| Formula | Space group | Method | Calculated least direct gap [eV] |
|---|---|---|---|
| Cs4ZnBeSn2Te8 | Cc | HSE06 hybrid DFT | 1.16 |
| BaHfS3 | Pnma | HSE06 hybrid DFT | 2.03 |